Simulation summary

Task: estimate the r²SCAN result for LuZr4 (I4/m) (remark: doubtful).
Answer: phonon-limited basal-plane resistivity at room temperature 76.24 micro-ohm cm, phonon-limited electrical resistivity ρc at room temperature 78.53 micro-ohm cm, λep 1.364 and electron mean free path λ (300 K) 1.426 nm

Task: estimate the GGA-PBEsol result for tetragonal Ba2TiTaO6 (P4/mmm, #123) (on the lattice of Ba2ZrTaO6).
Answer: phonon-limited basal-plane resistivity at room temperature 35.38 micro-ohm cm, phonon-limited electrical resistivity ρc at room temperature 42.47 micro-ohm cm, λep 0.307 and electron mean free path λ (300 K) 6.091 nm